First-principles data

Calculations on a (0 0 1)-oriented surface of orthorhombic CaBi2 (Cmcm) (9.0 Å film) with DFT (LDA) yield a vacuum work function of 3.82 eV. Calculations on a thin film exposing the (001) face of Co2Ni2Cu (about 12 Å thick (on the ordered crystal's own axes), with Pt for the outermost Co) with DFT-PBEsol yield a net spin moment of 0.58 μB/atom. Calculations on a 2D form of rhombohedral NbSSe (R3m) (3 layers) with MS2 (remark: doubtful) yield a vacuum work function of 5.76 eV. With DFT-r2SCAN, we obtain for monoclinic ZrSn2SiO8 (Cm) (remark: doubtful: it includes the strain energy of another functional's geometry) an enthalpy of formation of -2.30 eV/atom. Calculations on a 2D form of rhombohedral InGaSe2 (R3m) (3 layers) with DFT (LDA) (remark: doubtful) yield a CBM depth below vacuum of 5.21 eV. With DFT-PBE, we obtain for the neutral As vacancy in tetragonal Cu2As (P4/nmm) (24-atom cell) a density of electronic states g(E) within roughly 0.4 eV on either side of the Fermi level of 0.320 states/eV per atom. With DFT-r2SCAN, we obtain for orthorhombic WGe2 (Immm) (under +0.8% of biaxial strain in the (100) plane) a density of electronic states g(E) within roughly 0.4 eV on either side of the Fermi level of 0.255 states/eV per atom. Calculations on monoclinic Hf2TaNb2CN4 (Cm) with DFT-PBE yield a volume of 11.4 Å3/atom. With PBE+D3, we obtain for a (11-20)-oriented surface of CuPt-ordered Ga2PAs (4.0 Å film) an ionization potential of 5.48 eV. With PW91, we obtain for the neutral O vacancy (next to 1 Al and 1 Nb) in tetragonal Pb2AlNbO6 (P4/mmm) (30-atom cell, from the pure elements) (remark: doubtful: it includes the strain energy of another functional's geometry) a defect formation energy of 5.22 eV. Calculations on monoclinic SiC (Pm) with DFT-PBEsol yield a density of electronic states g(E) within roughly 0.4 eV on either side of the Fermi level of 0.111 states/eV per atom. With DFT-PBEsol, we obtain for a (0 1 0)-oriented surface of monoclinic InAl2PAs2 (Cm) (4.1 Å film) an ionization potential of 5.58 eV. Calculations on the (11-20) surface of Ti2InC (P63/mmc) (6.2 Å film) with DFT-PBE yield a vacuum work function of 3.13 eV. Calculations on S substituting for N in B1 ScN (1 in 16) with SevenNet-l3i5 (machine-learned potential) yield a ΔE_sub of 0.79 eV. With HSE03, we obtain for a (11-20) film of CdS (about 8 Å thick, with Se for the outermost S) a computed band gap of 2.51 eV. Calculations on a neutral Ge vacancy in HfGe2Si3N8 (C2) (28-atom cell, from the pure elements) with r²SCAN+rVV10 (remark: doubtful: it includes the strain energy of another functional's geometry) yield a defect formation energy of 5.77 eV.